Computed values

## zinc-blende Si0.5Ge0.5
Tersoff (force field) results
energy relative to the Pmma ordering: 1.650 meV/atom